crystal, space group, system, functional, remark, result
AlNO4, #4, -, PBEsol, -, transverse speed of sound in a polycrystal 3.004 km/s; elastic Debye temperature 447.4 K
RbCO3, #167, lattice parameters set to CsCO3 values, LAK, "doubtful: the average over energy may be far from the value at the Fermi level itself, and can even change the other way", density of states within about 0.2 eV of the Fermi level 1.115 states/eV per atom